Calculated properties

At the r2SCAN+U level, In3VO6 (Ia-3) shows a highest magnetic moment on any atom of 1.59 Bohr magnetons, a saturation magnetisation μ_0M_s of 0.00 T and an energy of the lowest non-ferromagnetic order relative to the ferromagnetic state of -1.9 meV per magnetic atom.
At the r2SCAN meta-GGA level, cubic Cu₃Ni₄ScO₁₂ (Im3̄) shows a highest magnetic moment on any atom of 0.87 Bohr magnetons, a saturation magnetisation μ_0M_s of 0.26 T, a modulus of the electron spin polarization P(EF) of 100 % and an energy of the lowest non-ferromagnetic order relative to the ferromagnetic state of 18 meV per magnetic atom.